Computed values

We ran PET-OMAD-S+D3(BJ) (machine-learned potential) on ordered Mg₀.₂Cd₀.₈Se₀.₈S₀.₂ (P1, no. 1) and found that its transverse speed of sound in a polycrystal is 1.598 km/s and its elastic Debye temperature is 181.3 K. We ran DFT-PBEsol on GaBAsSb (Cc, no. 9) and found that its transverse speed of sound in a polycrystal is 3.214 km/s and its elastic Debye temperature is 390.4 K. When Mg4SiGeO8 (F-43m) is calculated with rigid-ion Morse (force field), the transverse speed of sound in a polycrystal is 4.816 km/s and the elastic Debye temperature is 740.6 K. We ran PET-OMat-S (machine-learned potential) on Ta2Nb2AsP3 (Cm) and found that its transverse speed of sound in a polycrystal is 3.408 km/s and its elastic Debye temperature is 443.7 K. When MnPd₅ (P6̄2m, no. 189) is calculated with DFT-PBEsol (remark: not the ground state), the transverse speed of sound in a polycrystal is 2.162 km/s and the elastic Debye temperature is 297.7 K. We ran DFT-r2SCAN on ordered TiMnAl₀.₅Ga₁.₅ (I4mm, no. 107) (remark: doubtful) and found that its transverse speed of sound in a polycrystal is 3.341 km/s and its elastic Debye temperature is 448.8 K. When BeMg₃Te₃S (Cm, no. 8) is calculated with DFT-PBEsol, the transverse speed of sound in a polycrystal is 2.138 km/s and the elastic Debye temperature is 237.2 K. We ran DFT-PBEsol on SrLaCu₄Si₄ (Cmmm, no. 65) and found that its transverse speed of sound in a polycrystal is 3.350 km/s and its elastic Debye temperature is 432.6 K. We ran N12 on Mg2HgZnTe4 (Pmm2) and found that its transverse speed of sound in a polycrystal is 1.694 km/s and its elastic Debye temperature is 177.4 K. When MgScCo3Ni (R3m) is calculated with PET-OMat-S (machine-learned potential), the transverse speed of sound in a polycrystal is 3.055 km/s and the elastic Debye temperature is 427.3 K. We ran SevenNet-0 (machine-learned potential) on ordered Ba₀.₅Sr₀.₅PdSiGe₂ (Amm2, no. 38) and found that its transverse speed of sound in a polycrystal is 1.590 km/s and its elastic Debye temperature is 194.6 K. We ran MACE-MPA-0 (machine-learned potential) on ordered In₀.₅Ga₀.₅AsO₄ (Immm, no. 71) and found that its transverse speed of sound in a polycrystal is 3.841 km/s and its elastic Debye temperature is 575.7 K.